At the LAK on r²SCAN geometries level, an O atom (bonded to 1 Ga and 3 Zn at 1.92 to 2.08 Å) in low-density amorphous structure of InGaZnO4 at 5.53 grams per cubic centimetre (undefected host, quenched structure no. 6) (remark: such values missed their lab check; a learned potential made the glass) shows a ¹⁷O C_Q of -1.78 MHz.